DFT results

Q: What does PBEsol give for TiS (titanium monosulphide) (P63/mmc)?
A: The average DOS within approximately ±0.2 eV of the Fermi level is 0.570 states/eV per atom and the average Fermi velocity is 2.797 10⁵ m/s.

Task: estimate the r2SCAN result for BaPtSb (P-6m2).
Answer: average DOS within approximately ±0.2 eV of the Fermi level 0.588 states/eV per atom and average Fermi velocity 5.196 10⁵ m/s

Task: estimate the LDA result for the C3Ta2Ti(001) surface (Immm) (4.7 Å thick).
Answer: average DOS within approximately ±0.2 eV of the Fermi level 0.709 states/eV per atom

Task: estimate the optB88-vdW result for the AlRu3(010) surface (Immm) (6.5 Å thick).
Answer: average DOS within approximately ±0.2 eV of the Fermi level 1.008 states/eV per atom